{"formula": "SrCuZn3 intermetallic", "sg": "#63", "xc": "DFT-HSE06", "calculated band gap [eV]": 0.00}
{"formula": "MgAs2 (magnesium arsenide)", "sg": "#98", "case": "Ca on the Mg site (Ca_Mg), 1 out of 8", "xc": "PET-OMAD-S (machine-learned potential)", "ΔE_sub [eV]": -0.76}
{"formula": "RbK2SbBr6", "sg": "#146", "case": "I on the Br site (I_Br) (site 2 of 2), 1 out of 18", "xc": "HISS", "calculated max. energy gap near EF [eV]": 4.088, "calculated HOMO-LUMO gap [eV]": 4.088}
{"formula": "In2Ga2P3As", "sg": "#156", "case": "(11-20) facet, 4.0 Å thick", "xc": "HISS", "remark": "doubtful: it includes the strain energy of another functional's geometry", "γ_surf [J m⁻²]": 0.51}
{"formula": "CoTi2S4 (cobalt titanium sulfide)", "sg": "#12", "xc": "PBEsol+DMFT", "largest screened d-shell local moment in the paramagnetic phase [μ_B]": 0.626, "largest equal-time local magnetic moment of any d shell [μ_B]": 1.535, "mass enhancement m*/m": 1.753}
{"formula": "Ta3Nb2Au", "sg": "Cmmm", "xc": "SevenNet-l3i5 (machine-learned potential)", "formation energy per atom [eV per atom]": 0.01}
{"formula": "InGa2AsSb2", "sg": "#44", "xc": "DFT-r2SCAN", "volume [Å³/atom]": 28.6}
{"formula": "Pd8InSn2 intermetallic", "sg": "#71", "xc": "DFT-r2SCAN", "average DOS within approximately ±0.4 eV of the Fermi level [states/eV per atom]": 0.314}